compound & symmetry & system & theory & remark & result \\
\hline
amorphous Ga2O3 & - & O atom (bonded to 3 Ga; 3.01 Å from the defect) at interstitial H (charge -1; as a hydroxyl; nearest metals Ga at 2.3 Å, Ga at 2.3 Å, Ga at 2.4 Å, Ga at 2.5 Å and Ga at 2.9 Å) & LAK on r2SCAN geometries & such values missed their lab check; a learned potential made the glass; metals trap two of the electrons; includes a lasting rearrangement of the glass & C_Q (e²qQ/h) of ¹⁷O 5.64 MHz \\
low-density a-InGaZnO$_4$ model with ρ = 4.75 g·cm⁻³ & - & O atom (neighbours Ga at 1.82 Å (which has 4 O), Ga at 1.83 Å (4 O); 3.11 Å from the defect) at an O vacancy (charge 0; the missing O was bonded to 2 In, 1 Ga and 1 Zn; nearest metals Ga at 2.0 Å, Zn at 2.5 Å, In at 2.6 Å, In at 2.9 Å and Zn at 3.3 Å), broadening = 1 eV, energy calibrated to expt. ZnO peak & LAK with a full core hole on r2SCAN geometries & such values missed their lab check; a learned potential made the glass & oxygen K-edge XAS onset (0.25 Mb cross-section threshold) 530.89 eV; center of mass of the O K-edge XAS spectrum between 528 and 548 eV 538.39 eV; O K-edge absorption peak energy (single peak) 535.2 eV \\
reaction RhCl(CO)2* + H* → Rh(CO)2* + HCl* on Si-terminated MnP-type RhSi(011) (axes b < a < c) precovered with 12.6 H per nm² & - & supercell area of 1.58 nm² & harmonic transition-state theory on RPBE//rev-vdW-DF2 & the layer rearranges into a higher form than its reference, and a lower one may exist; it may split as it lands; may be too fast, as any rise to the separated fragments isn't counted & log10 of the forward rate coefficient in s⁻¹ per surface site at 200 °C, for unit coverages of the reactants 1.3; log10 of the forward rate coefficient in s⁻¹ per surface site at 300 °C, for unit coverages of the reactants 3.4; log10 of the forward rate coefficient in s⁻¹ per surface site at 400 °C, for unit coverages of the reactants 4.9 \\
the reaction COH* → CO* + H* on Al-terminated Ni2Al3(10-11) & - & - & optB88-vdW//rev-vdW-DF2 & the same calculation in rev-vdW-DF2 missed its lab check & energy barrier for the surface reaction from the adsorbed initial state 1.31 eV \\
a-InZnO (In:Zn = 1:1) & - & Zn atom (bonded to 4 O; 2.05 Å from the defect) at an O vacancy with one H 3.6 Å away (charge -1; as H on metal; the missing O was bonded to 1 In and 3 Zn; the metals nearest to the vacant site are In at 2.0 Å, Zn at 2.1 Å, In at 2.4 Å, In at 2.6 Å and Zn at 3.1 Å) & DFT (r2SCAN) & not checked against measurements; a learned potential made the glass; it may ionize in a larger cell; metals trap two of the electrons, and in HSE06 such forms are almost never as stable as charge +1; without the cell's charged background, about 0.2 eV higher per unit of positive charge; with the core hole its sign may differ & initial-state Zn 1s core-level binding energy shift relative to the Zn average in the defect-free film 0.50 eV; Zn 1s BE shift (initial state only, same atom, defective minus pristine) 0.24 eV \\
SiCl$_4$* → SiCl$_3$* + Cl* step on Ni-terminated δ-Ni$_2$Si(100), indexed with b < a < c, at an Si precoverage of 13.4 nm⁻² & - & supercell area of 1.05 nm² & RPBE//rev-vdW-DF2 & not checked against measurements; the surface itself rearranges & Δ$_r$E for separately adsorbed species -1.33 eV \\
amorphous In-Ga oxide (In:Ga = 1:1) & - & Ga atom (bonded to 4 O; 3.71 Å from the defect) at two interstitial H from a split H2 (charge 0; as one H on metal and a hydroxyl; the metals nearest to either H are In at 1.8 Å, Ga at 2.3 Å, In at 2.7 Å, In at 2.7 Å and In at 2.8 Å) & DFT (r2SCAN) & not checked against measurements; a learned potential made the glass; with the core hole its sign may differ & initial-state Ga 1s core-level binding energy shift relative to the Ga average in the defect-free film 0.02 eV; Ga 1s BE shift (initial state only, same atom, defective minus pristine) 0.02 eV \\
bare Rh(111) surface & - & band of the up-and-down vibration of H bonded to three Rh (one mode per cell) at the reacting site before the step OMe* + H* → MeOH (earlier: MeOH dissociates at a bond to H), 1.0 nm² surface cell & r2SCAN+rVV10 & - & contribution of the assigned motion to the band 77 % \\
monoclinic HfO$_2$ & - & complex formed by a substitutional C impurity at the O site and a substitutional Ti impurity at the Hf site, defect charge -2, O site with CN = 4, host d(O–Hf) = 2.14–2.25 Å & DFT (r2SCAN) & such values missed their lab check & O 1s BE shift vs. defect-free bulk in the initial-state approximation (single atom 3.2 Å from the defect centre, higher-valued of 2 environments at this distance) -0.37 eV; initial-state O 1s ΔBE referenced to the defect-free host (1 atom, distance to defect center 3.4 Å, algebraic minimum over 2 nonequivalent sites at that distance) -0.53 eV; O 1s BE shift vs. defect-free bulk in the initial-state approximation (single atom 3.4 Å from the defect centre, higher-valued of 2 environments at this distance) -0.43 eV; defect-induced change in the 1s binding energy of one oxygen atom 3.5 Å from the center of the defect (initial-state model, relative to the perfect crystal) -0.43 eV; defect-induced change in the 1s binding energy of one oxygen atom 3.7 Å from the center of the defect (initial-state model, relative to the perfect crystal) -0.43 eV \\
As$_2$Se$_3$ (amorphous) & - & reaction Se-Se + H2O → Se-OH + H-Se of one molecule with one Se-Se bond, at one 2.46 Å bond picked for a low transition state, with the attacked Se bonded to 1 As and 1 Se, and the leaving Se to 1 As and 1 Se at an angle of 80° to the bond & r2SCAN+rVV10 & barely checked against measurements; a learned potential made the glass; probably about 0.2 eV too low, to judge by coupled cluster on molecules & reaction barrier measured from the free molecule and the empty glass 1.15 eV; energy barrier relative to the most stable pre-reaction complex at the bond 1.38 eV \\
[Ru(C$_2$H$_8$N$_2$)(H$_2$O)$_4$]²⁺ + C$_2$H$_8$N$_2$ = [Ru(C$_2$H$_8$N$_2$)$_2$(H$_2$O)$_2$]²⁺ + 2 H$_2$O (aqueous) & - & ligand, in any protonation state: ethylenediamine & ωB97M-V/SMD//B3LYP-D4 with no outer waters & this method missed its lab check; the method's mean absolute error on like measurements is 9.3 log units & log10 of the stability constant at 25 °C 20.2; standard reaction Gibbs energy at 25 °C -115.6 kJ/mol \\
amorphous In-Ga-Zn oxide (In:Ga:Zn = 5:1:3) & - & O atom (bonded to 3 In and 1 Zn; 3.32 Å from the defect) at an O vacancy with one H 2.5 Å away (charge -1; as H on metal; the missing O was bonded to 2 In, 1 Ga and 1 Zn; the metals nearest to the vacant site are In at 1.8 Å, In at 1.9 Å, In at 2.7 Å, In at 3.3 Å and Ga at 3.6 Å) & HSE06 on r2SCAN geometries & such values missed their lab check; a learned potential made the glass; it may ionize in a larger cell; metals trap two of the electrons, and in HSE06 such forms are almost never as stable as charge +1 & C_Q (e²qQ/h) of ¹⁷O -1.96 MHz \\
Nb$_2$N & P$\bar{3}$1m, No. 162 & vacancy-assisted Mg migration, Nb-site substitutional–vacancy pair, vacancy also on the Nb site & DFT (r2SCAN) & this method missed its lab check & Q at fixed vacancy concentration 3.20 eV \\
Ge dangling bond (backed by two Si and one Ge) with N in place of the Ge near the interface of SiO2 on relaxed Si0.5Ge0.5(001) & - & 0.5 Å from interface 2 on the Si$_{0.5}$Ge$_{0.5}$ side & HISS & one site in one model; shallow levels aren't counted & q(E$_F$ = E$_{VBM}$), Si$_{0.5}$Ge$_{0.5}$ 0.00 e; q (E$_F$ at Si$_{0.5}$Ge$_{0.5}$ CBM) -1 e \\
an α-In2Se3-type monolayer of Al2SeTe2 (Te-Al-Se-Al-Te from the bottom) & - & in a form that is polar, but stacked as AbBaC, on its own relaxed lattice & r2SCAN+rVV10 & not checked against measurements & relative energy (polar phase set to zero) 14.89 meV per 5-atom cell \\
InP & F$\bar{4}$3m, No. 216 & O interstitial at the P-core 30° Shockley partial dislocation, Burgers vector 1/6⟨112⟩, line along ⟨110⟩, glide plane (111), core structure: glide set, with its core atoms paired along the line, one defect per 16.7 Å of line & DFT (r2SCAN) & not checked against measurements & (0/-2) transition level above the bulk valence band maximum for the defect at the dislocation core 0.79 eV \\
a-InZnO (In:Zn = 1:3) & - & O atom (neighbours Zn at 1.94 Å (which has 4 O), Zn at 2.00 Å (3 O), Zn at 2.00 Å (4 O), Zn at 2.13 Å (4 O); 2.59 Å from the defect) at an O vacancy (charge 0; the missing O was bonded to 4 Zn; nearest metals Zn at 1.6 Å, Zn at 1.8 Å, Zn at 1.9 Å, Zn at 2.1 Å and Zn at 3.5 Å) & DFT (r2SCAN) & not checked against measurements; a learned potential made the glass; with the core hole its sign may differ & initial-state O 1s core-level binding energy shift relative to the O average in the defect-free film 0.39 eV; O 1s BE shift (initial state only, same atom, defective minus pristine) 0.64 eV \\
C diffusion along the coincidence interface of Cu(111) with two sheets of 2H-MoS2 & - & 19:12 coincidence cell, rotation angle 6.6°, MoS$_2$ strained by -0.2% and -0.2% & RPBE+D4 & the same calculation in r2SCAN missed its lab check; an idealized interface & E$_{seg}$ relative to the most stable bulk Cu site (negative = bound) -0.21 eV \\
HfZrO4 & Pc & C on O's site next to Si on Hf's site, polar orthorhombic phase, Hf and Zr in alternate (001) planes, charge -1, spin 1/2, on the O site with 2 Hf and 2 Zr at a mean 2.19 Å, about C1 symmetry, nucleus: Si with 3 O at 1.67 to 1.74 Å and 1 C at 1.87 Å, part of the defect, 1.87 Å from the atom with the most spin & hybrid DFT (HSE06) & this charge is never the stable one & ∫(ρ↑ − ρ↓) dV over the atom's Voronoi cell 0.001 electrons; integrated s spin density inside the atomic PAW sphere -0.005 electrons; l = 1 component of the spin population in the atom's PAW sphere -0.005 electrons; d-orbital spin population in the atom's PAW sphere 0.004 electrons \\
reaction 1/2 [CoCl2]2(g) + 5 SiH3Cl(g) → CoSi2(s) + 1/2 SiCl4(g) + 5/2 SiCl2(g) + 15/2 H2(g) & - & - & r2SCAN+rVV10//rev-vdW-DF2 & this method missed its lab check, putting depositions too far uphill & ΔE$_{elec}$ of reaction 0.68 eV; ΔG$_{rxn}$ (200 °C, each gas at 1 bar) -2.13 eV; ΔG$_{rxn}$ (300 °C, each gas at 1 bar) -2.64 eV; ΔG$_{rxn}$ (400 °C, each gas at 1 bar) -3.17 eV \\
GeSe$_2$ (amorphous) & - & reaction Se-Se + CH3OH → Se-OCH3 + H-Se of one molecule with one Se-Se bond, lowest of all such bonds tested & PBE0-D3(BJ) on r2SCAN+rVV10 geometries & the same calculation in r2SCAN+rVV10 missed its lab check on reaction energies; a learned potential made the glass & ΔE$_r$ with respect to the isolated gas molecule and the empty glass host (exothermic if < 0) 0.77 eV \\
BN & F-43m & recoiling B atom, bonded to 4 N, 184-atom cell at 0 K, kicked along [-1 0.15 0.55], 46° from pointing at a bonded neighbour, on a line that passes 0.7 Å from the N atom 2.9 Å ahead & r2SCAN molecular dynamics & - & peak displacement of the struck atom (35.7 eV recoil) 2.11 Å; peak displacement of the struck atom (42.8 eV recoil) 2.19 Å; peak displacement of the struck atom (51.4 eV recoil) 2.27 Å; peak displacement of the struck atom (61.6 eV recoil) 2.36 Å; peak displacement of the struck atom (74 eV recoil) 2.69 Å; peak displacement of the struck atom (88.7 eV recoil) 3.33 Å \\
MgSiO$_3$ (amorphous) & - & reaction Mg-O + NH3 → Mg-NH2 + H-O of one molecule with one Mg-O bond, for cleavage of one typical Mg–O bond of length 2.19 Å, Mg center bound to 6 O, departing O bound to 1 Si and 3 Mg, angles at O of 90°, 90° and 99° to the bond & PBE0-D3(BJ) on r2SCAN+rVV10 geometries & a learned potential made the glass & theoretical supercell bandgap at the Γ point prior to insertion of the molecule 6.43 eV; theoretical zone-centre energy gap of the cell before the neighbouring molecule reacts 6.68 eV; theoretical zone-center band gap of the reacted supercell 5.29 eV \\
amorphous In-Ga-Zn-O (In:Ga:Zn = 1:2:1) & - & Ga atom (bonded to 4 O; 3.90 Å from the defect) at interstitial H (charge -1; as a hydroxyl; nearest metals Ga at 2.3 Å, Ga at 2.3 Å, Zn at 2.8 Å, Zn at 3.0 Å and In at 3.0 Å) & LAK on r2SCAN geometries & such values missed their lab check; a learned potential made the glass; metals trap two of the electrons, and in HSE06 such forms are almost never as stable as charge +1; includes a lasting rearrangement of the glass & ⁷¹Ga quadrupolar coupling constant C_Q -17.9 MHz \\
OH-terminated SiO$_2$(101) (α-cristobalite, single silanols, 4.9 OH nm⁻²) & - & etch step (*O)2SiCl2 + Cl2(g) → (*O)SiCl3 + *OCl (Cl2 breaking the Si-O back bond; once the site has reacted with 1 HCl), cell area 1.63 nm² & r2SCAN+rVV10 & charges from the smooth valence density & Σq_Bader (gas-derived atoms, products adsorbed) -0.52 e \\
AlN & - & complex formed by a substitutional C impurity at the N site and a substitutional Ca impurity at the Al site, charge +1, spin 1/2, about Cs symmetry, nucleus: Al with 3 N at 1.87 Å and 1 C at 1.97 Å, 3.3 Å from the atom with the most spin & PBEsol on HSE06 geometries & this charge is never the stable one & ²⁷Al quadrupolar coupling constant 3.37 MHz; ∫(ρ↑ − ρ↓) dV over the atom's Voronoi cell 0.001 electrons \\
free-standing (010) slab of nonpolar orthorhombic (Pbcn) ZrO$_2$ with 6 cation layers & - & reference cell for hkl: 5.0 × 5.6 × 5.2 Å, adsorbate loading per face: 1 H$_2$O per 26 Å² & HSE06 on r2SCAN+rVV10 geometries & this method missed its lab check; the Pbcn crystal isn't quite a minimum; it may have no barrier to the lower form; sensitive to the arrangement of H; only metastable; the k-mesh can miss a band edge & depth of the bulk valence band maximum below the average of the two surface vacuum levels 8.36 eV \\
bare bixbyite In2O3(111) & - & O atom (bonded to C, and to 2 In of the surface) of intact adsorbed HCOOH, coverage 0.56 per nm² & HSE06 ΔSCF on r2SCAN+rVV10 geometries & not checked against measurements; at best metastable, as a reacted form is lower; a bond of the surface opens & O 1s binding energy shift relative to O bonded to C in gas-phase HCOOH -3.12 eV \\
amorphous In-Ga-Zn-O (In:Ga:Zn = 3:2:1) & - & O atom (bonded to 2 In, 1 Ga and 1 Zn; to 2 In and 1 Ga without the defect; 3.84 Å from the defect) at an O vacancy (charge 0; the missing O was bonded to 1 In, 1 Ga and 2 Zn; nearest metals Ga at 1.7 Å, Zn at 2.0 Å, In at 2.4 Å, Zn at 2.5 Å and Ga at 3.2 Å) & DFT (r2SCAN) & such values missed their lab check; a learned potential made the glass & C_Q (e²qQ/h) of ¹⁷O -1.91 MHz; electric-field-gradient (EFG) asymmetry η 0.84 \\
formation of the WCl$_4$⁺/NH$_2$⁻ ion pair in electron collisions with free WCl$_4$(NH$_2$) molecules & - & - & CCSD(T)//ωB97X-D3(BJ) & not checked against measurements & thermochemical threshold E$_{th}$(0 K) 10.56 eV \\
bare Cu(110) & - & band of the antisymmetric Si-C stretch of CH3 bonded to Si (mixed with the rock of CH3 bonded to Si; one mode per cell) at the reacting site after the step SiMe3(NMe2) → SiMe3* + NMe2*, 1.1 nm² cell & DFT-PBEsol & the product may have lower forms & mean bond distance of the stretching bonds 1.895 Å \\
a-InZnO (In:Zn = 2:1) & - & H atom (of a hydroxyl; nearest O at 0.969 and 2.12 Å; its O has Zn at 1.98 Å (which has 4 O), In at 2.23 Å (6 O), In at 2.27 Å (6 O)) at an O vacancy holding two H (charge +2; as one H on metal and a hydroxyl; the missing O was bonded to 3 In and 1 Zn; nearest metals In at 2.1 Å, In at 2.1 Å, In at 2.6 Å, Zn at 2.9 Å and In at 3.2 Å) & LAK on r2SCAN geometries & such values missed their lab check, which had only other elements; a learned potential made the glass & C_Q (e²qQ/h) of ²H 0.290 MHz; electric-field-gradient (EFG) asymmetry η 0.04 \\